Computed values

At the GGA-PBEsol level, In4GaAs3N2 in C2/m (remark: doubtful: the cell and its end members may not have kept one structure) shows an energy relative to the composition-weighted average of In4GaN5 and In4GaAs5 in their I4/m forms of 185.5 meV per atom.